Simulation summary

| Formula | Symmetry | System | Theory | Calculated smallest direct gap [eV] |
|---|---|---|---|---|
| BaHgGe₂O₆ | P1̄ | nonmagnetic calculation | r²SCAN | 2.08 |